Simulation summary

Within hybrid DFT (HSE06), nitrogen at an interstitial site in zinc-blende SiC (with the pure elements as reservoirs) (remark: a lower state may be missing; not checked against measurements) is found to have a formation energy with Fermi level in mid gap of 4.41 eV, a most stable charge with Fermi level in mid gap of 1 e, a formation energy with Fermi level at valence band top (charge +2) of 2.88 eV, a formation energy with Fermi level at valence band top (charge +1) of 3.30 eV, a formation energy with Fermi level at valence band top (charge 0) of 4.42 eV and a formation energy with Fermi level at valence band top (charge -1) of 6.64 eV.
Within r2SCAN ΔSCF, tantalum substituting for hafnium in baddeleyite-type HfO2 (charge +1, atom: O with 1 Ta at 1.94 Å and 2 Hf at 2.12 to 2.20 Å, 1.9 Å from the defect) (remark: such values missed their lab check) is found to have a core-level O 1s binding-energy shift (relative to the same site in the perfect crystal) of 0.66 eV, a core-level O 1s binding-energy shift (relative to the mean over O's sites in the perfect crystal) of 0.41 eV, an initial-state part of the O 1s shift (relative to the same site in the perfect crystal) of 0.80 eV and a final-state (screening) part of the O 1s shift (relative to the same site in the perfect crystal) of -0.14 eV.
Within optB88-vdW//r2SCAN+rVV10, tetrakis(dimethylamido)hafnium adsorbed on a full inhibitor layer of trichloro(propyl)silane (bound by Si(nPr)Cl3 + H* → SiC3H7Cl2* + HCl; 2.6 per nm²), less one molecule per cell, on NH2/NH-terminated amorphous Si3N4 (4.3 NH2/nm², 4.3 NH/nm²) (1.16 nm² cell) (remark: not checked against measurements; a better pose may have been missed; one patch of a glass that a learned potential made; the slab has a lower form) is found to have a molecular adsorption energy (negative if bound) of -0.87 eV.
Within RPBE//rev-vdW-DF2, the reaction MoOF4(g) + 7/4 chd(g) → Mo(s) + 5/3 C6H6(g) + 1/2 CO2(g) + 4 HF(g) (chd: 1,3-cyclohexadiene) (remark: this method missed its lab check, putting depositions too far uphill) is found to have an electronic reaction energy of 1.23 eV, a reaction free energy with each gas at 1 bar (200 °C) of -1.02 eV, a reaction free energy with each gas at 1 bar (300 °C) of -1.46 eV and a reaction free energy with each gas at 1 bar (400 °C) of -1.90 eV.
the reaction CoCp2* → Co(Cp)* + (Cp)* on Al/Co-terminated CoAl(110) was studied in harmonic transition-state theory on r2SCAN+rVV10//rev-vdW-DF2 (remark: the same calculation in rev-vdW-DF2 missed its lab check on barriers; the saddle has no imaginary mode on a rigid slab; the energy of spin polarization is rev-vdW-DF2's; DFT didn't follow the whole path; the slab's lower magnetic state isn't used), where its log10 of the reaction probability per collision from the gas (300 °C) equals -1.8.
The band of the symmetric Si-H stretch of SiH2 bonded to C and Si (one mode per cell) at the reacting site before the step SiH2CH3* → SiH* + CH4(g) (at two bonded surface atoms (Si-SiH2CH3 and Si-H)) on Si(110) slab with H atoms on the remaining surface sites (1.3 nm² cell) was studied in DFT-PBEsol (remark: not checked against measurements), where its infrared intensity (per cell, field normal to the surface) equals 3.1 km/mol.
an As dangling bond (backed by one Al, one Ga and one In) with added F near the interface of Al2O3 on As-terminated In0.5Ga0.5As(001) (1.1 Å into the In0.5Ga0.5As from interface 1, the upper As-terminated (001) face of In0.5Ga0.5As against Al2O3) was studied in hybrid DFT (HSE06) (remark: one site in one model; the passivant doesn't stay bonded at the defect; the defect moves or rebonds away from this site), where its net spin moment (charge state 0) equals 0.00 μB, its length of the F atom's shortest bond, to Al (charge state 0) equals 1.722 Å and its intrinsic atomic orbital (IAO) charge of the F atom (charge state 0) equals -0.59 e.
Within RPBE//rev-vdW-DF2, OH-covered Al/Ir-terminated IrAl(110) (1.02 nm² cell) (remark: not checked against measurements; the surface itself rearranges; lies above a mixture of thinner and denser layers in rev-vdW-DF2) is found to have a mean formation energy per adsorbate (9.8 per nm², against H2O(g) and H2(g)) of -0.16 eV.
dissociative ionization of gaseous Nb(O)H3 into NbH3 + O⁺ + 2 e⁻ by electron impact was studied in r2SCAN-D4//ωB97X-D3(BJ) (remark: not checked against measurements; a structure keeps a stray imaginary mode), where its thermochemical threshold energy at 0 K equals 21.73 eV.
Within DFT (r2SCAN), fluorine incorporated in place of oxygen in an amorphous oxide of In, Ga and Zn in the atomic ratio 2:1:3 (charge +1, as a fluoride ion, with F bonded to Zn at 2.13 Å, In at 2.20 Å, Zn at 2.21 Å, In at 2.58 Å) (remark: a learned potential made the glass) is found to have a highest harmonic wavenumber of the defect's atoms, with the host held of 349 cm-1 and a Bader charge of that F of -0.81 e.
The titanium vacancy in tetragonal SrTiO3 (charge -1, spin 1/2, about C1 symmetry, nucleus: O with 1 Ti at 1.76 Å and 4 Sr at 2.58 to 2.71 Å, 3.47 Å from the atom with the most spin) was studied in r2SCAN on HSE06 geometries (remark: this charge is never the stable one; the state is in doubt; some of the distortion may be the host's own), where its quadrupole coupling eQVzz/h of ¹⁷O equals 1.82 MHz and its net spin on the atom (in its Voronoi cell) equals 0.013 electrons.
Within DFT (r2SCAN), Ca/Si co-doped zinc-blende GaN (25% Ca and 25% Si, as fractions of cation sites) (stress-free, one quasi-random Ga24Ca12Si12N48 cell) (remark: not checked against measurements) is found to have an energy relative to the wurtzite phase of 82.6 meV per formula unit.
Within r2SCAN+rVV10, a 3-atom W cluster on bare RuO2(110) (lowest form found, including any reaction with the surface) (remark: this method missed its lab check; it reacts with the surface, and a lower structure may well be missing; the slab's magnetism may be an artefact) is found to have a binding energy per atom against isolated adatoms (positive if bound) of -0.99 eV, an energy per atom relative to the bulk metal of -0.50 eV and a binding energy per atom against free atoms (positive if bound) of 8.86 eV.
The reaction Si-O + HF → Si-F + H-O of one molecule with one Si-O bond in vitreous Si2N2O (at one 1.64 Å bond picked as typical, with the attacked Si bonded to 1 O and 3 N, and the leaving O to 2 Si at an angle of 122° to the bond) was studied in rev-vdW-DF2 on r2SCAN+rVV10 geometries (remark: the same calculation in r2SCAN+rVV10 missed its lab check on reaction energies; a learned potential made the glass; other bonds change too; the attacked bond doesn't fully break), where its reaction energy (from the free gas and the empty glass, negative if favourable) equals 1.13 eV.
the O-site N dopant in a-InGaZnO4 (3 K/ps quench) (mean over sites) was studied in HSE06 (relaxed in HSE06) (remark: a learned potential made the glass; not checked against measurements, and a related check on crystals missed), where its transition level below conduction band (+1/0) equals 0.95 eV, its transition level below conduction band (0/-1) equals 0.99 eV, its transition level above valence band (+1/-1) equals 1.68 eV, its transition level above valence band (+1/0) equals 1.70 eV and its transition level above valence band (0/-1) equals 1.66 eV.
A Zn atom (neighbours O at 1.89, 2.03 and 2.24 Å; nearest metal Zn at 2.93 Å; 1.79 Å from the defect) with the most spin in its sphere at an O vacancy (charge +1; the missing O was bonded to 3 In and 1 Zn; nearest metals Zn at 1.8 Å, In at 2.2 Å, In at 2.3 Å, In at 2.5 Å and In at 3.6 Å) in amorphous oxide with a metal composition of In:Ga:Zn = 5:1:3 was studied in LAK on r2SCAN geometries (remark: not checked against measurements; a learned potential made the glass; it may ionize in a larger cell; the isotropic part lacks core polarization; this form is never the stable one in HSE06), where its isotropic ⁶⁷Zn hyperfine coupling equals 401 MHz, its principal ⁶⁷Zn hyperfine value (smallest in size) equals 391 MHz, its principal ⁶⁷Zn hyperfine value (middle in size) equals 393 MHz and its principal ⁶⁷Zn hyperfine value (largest in size) equals 419 MHz.